Calculated properties

Within HSE06+rVV10 on r2SCAN+rVV10 geometries, one Re atom on free-standing monolayer 1H-WS2 with one S vacancy in the upper face (remark: the same calculation in r2SCAN+rVV10 missed its lab check) is found to have an energy relative to an adatom on the pristine sheet at its deepest site of -3.76 eV and an energy of the penetration transition state referenced to the adatom on the pristine sheet of 0.70 eV.
Within transition-state theory on rev-vdW-DF2//r2SCAN+rVV10, the reaction [C4H10O3P]H* + HfCl4 → [C4H10O3P]HfCl3* + HCl at a full inhibitor layer of butylphosphonic acid (bound by BuPO3H2 → PC4H10O3* + ½ H2; 5.4 per nm²) on pristine W(110) (A = 1.48 nm², P = 10 Pa) (remark: not checked against measurements; from a constrained structure, not a true saddle; the final products' energy is unknown; with estimated vibrations) is found to have a log10 of the net rate per site in s⁻¹ at 150 °C, ignoring competing reactions of -36.3, a log10 of the net rate per site in s⁻¹ at 250 °C, ignoring competing reactions of -29.5 and a log10 of the net rate per site in s⁻¹ at 350 °C, ignoring competing reactions of -24.9.
an interstitial O2 molecule in amorphous In2O3 (at a site beside a void where it rests at charge 0 as a triplet O2 molecule, with O bonded to no metal, and O bonded to no metal) was studied in r2SCAN (remark: a learned potential made the glass; not checked against measurements, and a related check on crystals missed; one site in one model; in a larger cell the conduction band may take its electrons; includes a lasting rearrangement of the glass), where its trap depth E_c − E_t (2-/0) equals -0.25 eV and its trap depth E_c − E_t (2-/1-) equals 0.01 eV.
Within PBE0-D3(BJ)//ωB97X-D3(BJ), the gas-phase dissociative electron attachment e⁻ + BH2Et → BHEt⁻ + H (remark: not checked against measurements; a ground state's spin is unsure) is found to have a 0 K thermochemical limit for the reaction of 4.23 eV.
Within transition-state theory on rev-vdW-DF2//r2SCAN+rVV10, Hf(NO3)4 adsorbed on a full inhibitor layer of bis(dimethylamino)dimethylsilane (bound by SiMe2(NMe2)2 → SiC6H17N2* + ½ H2; 1.9 per nm²) on pristine Ru(0001) (A = 1.57 nm², P = 10 Pa) (remark: not checked against measurements; the inhibitors move aside, over an unknown barrier; with estimated vibrations) is found to have a log10 of the equilibrium fractional coverage by the intact molecule at 250 °C, ignoring reactions of 0.0.
cyclo[CCHCHCHCHCH]* → cyclo[CCCHCHCHCH]* + H* on CsCl-type RuSi(110) with mixed Ru/Si termination was studied in r2SCAN+rVV10//rev-vdW-DF2 (remark: the same calculation in rev-vdW-DF2 missed its lab check), where its intrinsic activation energy of the surface step, from the adsorbed reactant equals 1.01 eV.
Within PBEsol on rescaled r2SCAN geometries, the H–vacancy complex in cubic Nb (Im-3m) (remark: not checked against measurements) is found to have a log10 of the vacancy-to-host-atom ratio at which half of the hydrogen is trapped at 100 °C of -6.2, a log10 of the vacancy-to-host-atom ratio at which half of the hydrogen is trapped at 400 °C of -3.6 and a log10 of the vacancy-to-host-atom ratio at which half of the hydrogen is trapped at 800 °C of -2.5.
Within HSE06 on r2SCAN geometries, a Zn atom (bonded to 4 O at 1.92 to 2.02 Å) in amorphous mixed oxide of indium, gallium and zinc in the atomic proportions 3:1:2 (quenched sample no. 1, free of defects) (remark: such values missed their lab check; a learned potential made the glass; the sign means little, as η is near 1) is found to have a ⁶⁷Zn quadrupolar coupling constant C_Q of -11.3 MHz.